## Ca-V-Ir compound Ca2VIr3 (P63/mmc), (10-10)-oriented surface, 4.7 Å thick
GGA-PBEsol results
work function: 3.08 eV

## In-Ga-Bi compound InGa4Bi, slab cut parallel to the (11-20) plane, ~7 Å thick
HSE results
work function: 4.03 eV

## Ag4Sn (I4/m), (101) surface, 7.1 Å film
HSE results
work function: 4.35 eV

## Pd-Ga compound PdGa3 (Cmcm), (100)-oriented surface, 5.1 Å thick
r²SCAN results
work function: 4.30 eV